vdW-DF3-opt2 predicts that Zr4InSnN2 [P-6m2] has a volume of 17.2 Å³/atom.
r2SCAN predicts that Rb2SrCd2O4 [C2/m, no. 12] has an energy of formation of -1.65 eV/atom.
mBEEF predicts that rutile SnO2 [P4_2/mnm, no. 136] (+3.6% uniaxial strain along [001]) has an energy relative to the unstrained cell of 15.55 meV/atom and a uniaxial stress, positive in tension of 11.92 GPa.
SevenNet-0 (machine-learned potential) gives Ca2Rh [I4/mmm, no. 139] (remark: doubtful: it relaxed to a cell whose proportions differ from the given one's by over 8%) an energy of formation of -0.30 eV/atom.
TASK predicts that CdHgZn2Te3Se [Cm, no. 8] has a theoretical band gap of 0.97 eV.
PET-OMat-S (machine-learned potential) predicts that Zr3TiBi2As2 [P3m1, no. 156] has a lowest optical phonon at the zone centre (negative if imaginary) of 66.64 cm⁻¹.
mBJ predicts that SrPbMgO2ICl [Cm, no. 8] has a theoretical band gap of 3.90 eV.
r2SCANh predicts that ordered Sn0.25Si0.75 [P3m1, no. 156] (at 2 GPa) has a theoretical smallest direct gap of 0.874 eV.
rVV10 gives ZrSn2S5Se [P3m1, no. 156] a hole mass (harmonic mean over directions) of 0.324 m_e, a shear modulus (Hill average) of 21.47 GPa, a Young's modulus (Hill average) of 53.97 GPa, an elastic constant C11 of 116.0 GPa and an elastic constant C12 of 31.23 GPa.
PBEsol+D3 predicts that Rb2SrO2 [P-3m1, no. 164] (remark: doubtful: it relaxed to a cell whose proportions differ from the given one's by over 8%) has an energy of formation of -1.90 eV/atom.
HSE06 predicts that YCoAl5 [P4/mmm, no. 123] has an energy of formation of -0.44 eV/atom.
PET-OMat-S (machine-learned potential) gives CaO2 [Pna21] a volume of 12.9 Å³/atom.
LDA gives NaRa2O6Br [Fm-3m, no. 225] a theoretical smallest direct gap of 0.657 eV.
PET-MAD-S 1.6 (machine-learned potential) predicts that Na2PtSe2 [Cmc21] (+2.4% uniaxial strain along [010]) (remark: without LO-TO splitting) has a top optical phonon of 227 cm-1.
PBEsol predicts that YScV2O8 [I-4m2, no. 119] has a volume of 12.4 Å³/atom.
MACE-MPA-0 (machine-learned potential) gives Mg2Cu2AsP [Imma, no. 74] a shear modulus (Hill average) of 35.54 GPa, a Young's modulus (Hill average) of 94.05 GPa, a highest zone-centre vibration of the computed cell of 283.4 cm⁻¹, an energy of mixing from MgCuAs and MgCuP in the P4/nmm structure of 5.409 meV/atom, a Poisson's ratio (Hill average) of 0.323 and a longitudinal speed of sound in a polycrystal of 5.282 km/s.